Simulation summary

Calculations on the aqueous species Ni(C4H4NO2)(H2O)5⁺ (octahedral, triplet, ligand bound by 1 amide N; ligand, in any protonation state: succinimidate) with ωB97M-V/SMD//B3LYP-D4 with 12 explicit outer waters yield a total intrinsic atomic orbital charge on the outer waters of 0.26 e.
Calculations on the gas-phase reaction BH2N(CH3)2 → BH2N(CH2)(CH3) + H with RPBE//PBE0-D3(BJ) (remark: not checked against measurements) yield a reaction enthalpy at 298 K of 361.0 kJ/mol.